DFT results

We ran PBEsol on YLi4Ag (F-43m) (remark: without LO-TO splitting) and found that its highest phonon wavenumber at q = 0 (without LO–TO splitting) is 540 cm-1.
When ZrAs₂O₆F₂ (P3̄m1) (under 6 GPa pressure) is calculated with rVV10 (remark: without LO-TO splitting), the highest phonon wavenumber at q = 0 (without LO–TO splitting) is 975 cm-1.
When Pb6Se5Te (C2/m) is calculated with r2SCAN (remark: without LO-TO splitting), the highest phonon wavenumber at q = 0 (without LO–TO splitting) is 137 cm-1.
We ran r2SCAN on Rb₃InP₂ (Ibam) (using the K₃InP₂ cell parameters) (remark: without LO-TO splitting) and found that its highest phonon wavenumber at q = 0 (without LO–TO splitting) is 286 cm-1.
When CaZn₂GaAl (I4̄m2) is calculated with PET-OMAD-S (machine-learned potential) (remark: without LO-TO splitting), the highest phonon wavenumber at q = 0 (without LO–TO splitting) is 246 cm-1.
We ran HSE06 on NaIn3P2S2 (P-4m2) (remark: without LO-TO splitting) and found that its highest phonon wavenumber at q = 0 (without LO–TO splitting) is 344 cm-1.
When Ba₂SrMg₂Sb₄ (C2/m) is calculated with r2SCAN (remark: without LO-TO splitting), the highest phonon wavenumber at q = 0 (without LO–TO splitting) is 241 cm-1.
We ran PBEsol on Hf2BTe (R-3m) (remark: without LO-TO splitting) and found that its highest phonon wavenumber at q = 0 (without LO–TO splitting) is 546 cm-1.
We ran PBEsol on Sc2Ge (P63/mmc) (remark: without LO-TO splitting) and found that its highest phonon wavenumber at q = 0 (without LO–TO splitting) is 271 cm-1.
We ran PET-MAD-S 1.6 (machine-learned potential) on Ti2VSi2Ge (Cmmm) (remark: without LO-TO splitting) and found that its highest phonon wavenumber at q = 0 (without LO–TO splitting) is 371 cm-1.
We ran HSE06 on CsVTe3 (C2221) (remark: without LO-TO splitting) and found that its highest phonon wavenumber at q = 0 (without LO–TO splitting) is 316 cm-1.
When ZnHgTi₂O₆ (R3) (+2.4% [0001] uniaxial strain) is calculated with r2SCAN (remark: without LO-TO splitting), the highest phonon wavenumber at q = 0 (without LO–TO splitting) is 693 cm-1.
When Ir₂Hg₅ (C2/m) is calculated with HSE06 (remark: without LO-TO splitting), the highest phonon wavenumber at q = 0 (without LO–TO splitting) is 173 cm-1.
When Mg₂CdZnTe₄ (Pmm2) ([010], [100] shear strain component = +1.12%) is calculated with PBEsol (remark: without LO-TO splitting), the highest phonon wavenumber at q = 0 (without LO–TO splitting) is 264 cm-1.
We ran HSE12s on VMoC2 (R3m) (remark: without LO-TO splitting) and found that its highest phonon wavenumber at q = 0 (without LO–TO splitting) is 780 cm-1.
When Ti₃TaIn₂ (P4/mmm) (under 7.5 GPa pressure) is calculated with r2SCAN (remark: without LO-TO splitting), the highest phonon wavenumber at q = 0 (without LO–TO splitting) is 268 cm-1.
When CaS₂ (calcium disulfide) (Immm) is calculated with WC (remark: without LO-TO splitting), the highest phonon wavenumber at q = 0 (without LO–TO splitting) is 363 cm-1.
We ran PBEsol on Ta₂SiC (R3̄m) (remark: without LO-TO splitting) and found that its highest phonon wavenumber at q = 0 (without LO–TO splitting) is 706 cm-1.
When Sn2SeS3 (R-3m) (-1.2% biaxial strain in the (0001) plane) is calculated with PBEsol (remark: without LO-TO splitting), the highest phonon wavenumber at q = 0 (without LO–TO splitting) is 309 cm-1.
We ran PBEsol on SbAsO4 (I41md) (on the lattice of RuAsO4) (remark: without LO-TO splitting) and found that its highest phonon wavenumber at q = 0 (without LO–TO splitting) is 915 cm-1.
We ran HSE12s on MgLaCu₂ (Fm3̄m) (biaxial ε_∥ = +3.6%, (111) plane) (remark: without LO-TO splitting) and found that its highest phonon wavenumber at q = 0 (without LO–TO splitting) is 226 cm-1.
When Ru₃CN₂ (Amm2) is calculated with PET-OMat-S (machine-learned potential) (remark: without LO-TO splitting), the highest phonon wavenumber at q = 0 (without LO–TO splitting) is 681 cm-1.
We ran PBEsol on YTi₂TaO₈ (I4̄m2) (remark: without LO-TO splitting) and found that its highest phonon wavenumber at q = 0 (without LO–TO splitting) is 889 cm-1.
We ran r2SCAN on Na₂LaBiSe₄ (P2/m) (remark: without LO-TO splitting) and found that its highest phonon wavenumber at q = 0 (without LO–TO splitting) is 180 cm-1.